RhIrLaO6 (P312, trigonal) | MACE-MPA-0 (machine-learned potential) (remark: not the ground state) | formation energy per atom: -1.69 eV/atom
Al2Zn3Pd2 (C2/m, monoclinic) | PET-OMat-S (machine-learned potential) | formation energy per atom: -0.47 eV/atom